- α-quartz SiO2(0001) with a geminal silanol density of 9.7 × 10^14 OH/cm², etch step (*O)2SiF2 + HF(g) + HF(g) → (*O)SiF3 + *OH + HF(g) (HF breaking the Si-O back bond, with a second HF as the proton's relay), simulation cell with a 1.44 nm² cross-section parallel to the surface: r²SCAN+rVV10 zero-point contribution to E_coads of both molecules before reaction 0.16 eV, difference in zero-point vibrational energy between the separated products and the separated reactants 0.10 eV